Calculated properties

With r²SCAN, we obtain for ordered Na0.75Li0.25Cl0.75Br0.25 (space group P4/mmm) (remark: doubtful: the cell and its end members may not have kept one structure) a mixing enthalpy with respect to Pm-3m Li4Cl3Br and Pm-3m Na4Cl3Br of 17.96 meV/atom.